Simulation summary

Ga2O3 (amorphous), Ga atom (bonded to 4 O at 1.83 to 1.92 Å) (the lower in coupling of 2 such), defect-free, quenched sample 6 | HSE06 on r2SCAN geometries (remark: such values missed their lab check; a learned potential made the glass; the sign means little, as η is near 1) | ⁷¹Ga quadrupolar coupling constant C_Q: -19.1 MHz
amorphous In-Ga-Zn-O (In:Ga:Zn = 5:1:3), Ga atom (with a share of the trapped electrons; neighbours O at 1.84, 1.92 and 1.98 Å; nearest metal In at 2.86 Å; 1.84 Å from the defect) at an O vacancy holding one H (charge -1; as H on metal; the missing O was bonded to 2 In, 1 Ga and 1 Zn; nearest metals Ga at 1.8 Å, In at 2.1 Å, In at 2.2 Å, Zn at 2.2 Å and In at 3.5 Å) | LAK on r2SCAN geometries (remark: such values missed their lab check; a learned potential made the glass; it may ionize in a larger cell; metals trap two of the electrons, and in HSE06 such forms are almost never as stable as charge +1) | ⁷¹Ga quadrupolar coupling constant C_Q: -19.2 MHz | quadrupolar asymmetry parameter ηQ: 0.75
a-InGaO (In:Ga = 3:1), Ga atom (bonded to 4 O at 1.82 to 1.86 Å), defect-free, quenched sample 8 | r²SCAN (remark: such values missed their lab check; a learned potential made the glass; the sign means little, as η is near 1) | ⁷¹Ga quadrupolar coupling constant C_Q: 9.9 MHz | quadrupolar asymmetry parameter ηQ: 0.91
a-InGaO (In:Ga = 1:1), Ga atom (neighbours O at 1.87, 1.87, 1.95, 1.98 and 2.20 Å; nearest metal Ga at 2.89 Å; 2.14 Å from the defect) at an O vacancy (charge +2; the missing O was bonded to 2 In and 2 Ga; nearest metals Ga at 2.0 Å, Ga at 2.1 Å, In at 2.4 Å, In at 2.5 Å and Ga at 3.2 Å) | r²SCAN (remark: such values missed their lab check; a learned potential made the glass) | ⁷¹Ga quadrupolar coupling constant C_Q: -24.4 MHz | quadrupolar asymmetry parameter ηQ: 0.08
a-InGaO (In:Ga = 1:2), Ga atom (bonded to 4 O; 2.95 Å from the defect) at an O vacancy (charge 0; the missing O was bonded to 3 In and 1 Ga; nearest metals In at 1.7 Å, Ga at 2.1 Å, In at 2.3 Å, In at 2.4 Å and Ga at 3.0 Å) | r²SCAN (remark: such values missed their lab check; a learned potential made the glass) | ⁷¹Ga quadrupolar coupling constant C_Q: 25.2 MHz | quadrupolar asymmetry parameter ηQ: 0.81
a-GaZnO (Ga:Zn = 1:1), Ga atom (bonded to 4 O at 1.81 to 1.89 Å) (the lower in coupling of 2 such), defect-free, quenched sample 6 | r²SCAN (remark: such values missed their lab check; a learned potential made the glass) | ⁷¹Ga quadrupolar coupling constant C_Q: -20.7 MHz | quadrupolar asymmetry parameter ηQ: 0.27
a-InGaO (In:Ga = 1:5), Ga atom (bonded to 4 O; 3.68 Å from the defect) at interstitial H (charge -1; as H on metal; nearest metals Ga at 1.6 Å, Ga at 2.9 Å, In at 3.4 Å, In at 3.4 Å and Ga at 3.5 Å) | LAK on r2SCAN geometries (remark: such values missed their lab check; a learned potential made the glass; usually not the lowest form at this charge) | ⁷¹Ga quadrupolar coupling constant C_Q: 12.5 MHz
amorphous In-Ga-Zn-O (In:Ga:Zn = 3:2:1), Ga atom (bonded to 4 O at 1.84 to 1.91 Å), defect-free, quenched sample 5 | r²SCAN (remark: such values missed their lab check; a learned potential made the glass) | ⁷¹Ga quadrupolar coupling constant C_Q: 15.1 MHz | quadrupolar asymmetry parameter ηQ: 0.28